Calculated properties

PBEsol+DMFT predicts that TiSnSe4 [P2/c] has a highest long-lived on-site d-electron moment in the paramagnetic (PM) phase of 0.000 Bohr magnetons and an instantaneous d-shell moment (maximum over sites) of 1.449 Bohr magnetons.
PBEsol+DMFT predicts that an ultrathin sheet of nickel disulfide [P2₁/c] (1 monolayer) has a highest long-lived on-site d-electron moment in the paramagnetic (PM) phase of 0.012 Bohr magnetons and an instantaneous d-shell moment (maximum over sites) of 0.953 Bohr magnetons.